Compound & Symmetry & Case & Theory & Remark & Result & expt. \\
\hline
In$_2$ZnSe$_3$S & P1 & - & r2SCAN+rVV10 & - & square root of the a-axis mean-square displacement of Zn at 298 K 0.119 angstrom; rms vibrational amplitude of Zn in the b direction at 298 K 0.120 angstrom; 298 K rms displacement ⟨u_c²⟩^(1/2) of zinc atoms 0.121 angstrom; square root of the a-axis mean-square displacement of In at 298 K 0.117 angstrom; rms vibrational amplitude of In in the b direction at 298 K 0.116 angstrom; 298 K rms displacement ⟨u_c²⟩^(1/2) of indium atoms 0.112 angstrom & - \\
YBO$_2$Se & Cmc2$_1$ & T = 300 K & r2SCAN & - & κ$_{lat}$ 5.1 W m⁻¹ K⁻¹; lattice thermal conductivity without isotope scattering 5.2 W m⁻¹ K⁻¹; polycrystalline lattice thermal conductivity (100 nm grain size) 4.0 W m⁻¹ K⁻¹; phonon thermal diffusivity D$_{ph}$ 3.4 mm²/s; C$_v$-weighted anharmonic phonon linewidth as % of frequency 1.9 & - \\
HfZrTiIr & Imm2 & 193Ir Mössbauer spectrum & r2SCAN & - & Ir Mössbauer ΔE$_Q$ 3.17 mm/s; zz component of the Ir electric-field-gradient tensor in its principal axis system 20.5 ×10²¹ V/m²; EFG asymmetry parameter η at the Ir site 0.07 & - \\
GeSb$_2$Te$_4$ (0001) on top of Si (111) & - & - & r2SCAN+rVV10 with HSE06 band edges & this method missed its lab check & conduction-band edge of the film above that of the substrate -0.40 eV & - \\
WSrON$_2$ & P1 & - & HSE06 + SOC & - & Seebeck coefficient S (undoped, DOS scattering, 600 K) -730 uV/K & - \\
FePr$_2$BaS$_5$ & I4/mcm & - & HSE06 & 4f levels left out & computed bandgap 1.65 eV & - \\
tetragonal scheelite BiVO4 & I41/a & V on Bi's site, in the growth that favours it most & r2SCAN with HSE06 band edges & - & formation energy with the Fermi level at midgap 1.86 eV & - \\
Sn$_2$Mn & I4/mcm & - & r2SCAN + SOC & - & magnetocrystalline anisotropy coefficient -1.06 MJ/m³; magnetic anisotropy energy (MAE) -0.42 meV per magnetic atom & - \\
Ti$_4$ZrPb$_5$O$_{15}$ & Cmm2 & - & r2SCAN & - & conduction-band polaron mass 2.8 m_e & - \\
Ca2Au2Sb & Immm & - & r2SCAN+rVV10 & - & zz component of the Au electric-field-gradient tensor in its principal axis system 35.1 ×10²¹ V/m²; EFG asymmetry parameter η at the Au site 0.61 & - \\
ilmenite-type ZnTiO3 & R-3 & interstitial Zn, in the growth that favours it most & r2SCAN with HSE06 band edges & further charges may be stable & formation energy with the Fermi level at midgap 0.03 eV & - \\
beta-Ga$_2$O$_3$ & - & Fe$_{\mathrm{Ga}}$ defect, 4i position, fractional coordinates 0.34, 0, 0.19 & r2SCAN with HSE06 band edges & this method failed its lab check on such levels & charge-state transition level (0/−1) under the CBM 0.12 eV & Ga2O3 (β, C2/m): defect level below the conduction band = 860 meV (for Fe, deep acceptor, temperature-dependent Hall effect) \\